Calculated properties

crystal	space group	case	functional	remark	result
Ca2Ti2S3O3	Fmm2, #42	-	r2SCAN	-	volume 16.0 Å³ per atom
RbMgBi	P4/nmm, #129	Bi-site Te, site fraction 1/8	r²SCAN+rVV10	doubtful: it includes the strain energy of another functional's geometry	substitution energy -0.14 eV
HgGeSe	P2_1/m, #11	(010) surface plane, film 9.9 angstroms in thickness	PBEsol	-	surface energy 0.32 J/m²
UBiTe	P4/nmm, #129	neutral U monovacancy, 24-site supercell	r2SCAN	-	density of states within about 0.4 eV of the Fermi level 0.970 states/eV per atom; spin polarisation near the Fermi level 80.01 %; net spin moment of the cell 17.79 μB; largest spin moment on one atom 2.580 μB